DFT results

- reaction NH$_3$* + Br* → NH$_2$* + HBr* on the Mo(110) surface: RPBE//rev-vdW-DF2 (remark: not checked against measurements) surface reaction energy ΔE, each adsorbate in its own cell 1.83 eV
- reaction Ru(Me-amd)* → Ru(CH3NC(CH2)NCH3)* + H* on Ru(10-11), Me-amd: N,N'-dimethylacetamidinate: optB88-vdW//rev-vdW-DF2 (remark: this method puts whole depositions too far uphill) surface reaction energy ΔE, each adsorbate in its own cell -0.31 eV